DFT results

r2SCAN+rVV10 gives NbSeBr3 [P2/c] a net magnetic moment μ of 0.0 μ_B/atom.
r2SCAN meta-GGA gives Sr4Ru4O11 [Pm] (remark: with most of the surface rearranged) a crystal elongation from the Wulff construction of 1.04, a Wulff shape flatness of 1.02, an area fraction of the dominant facet family in the Wulff shape of 18 %, an area-averaged γ of the equilibrium crystal shape (ECS) of 1.051 J/m², a formation energy of a 5-nanometer particle of -1.846 eV per atom and a sphericity of the equilibrium crystal shape of 0.95.
r2SCAN meta-GGA gives Zr4NbC4 [I4/m] a bulk modulus B of 198 GPa.
r2SCAN+rVV10 gives the (100) surface of ScB12 [Fm-3m] a surface energy γ of 2.8 J/m².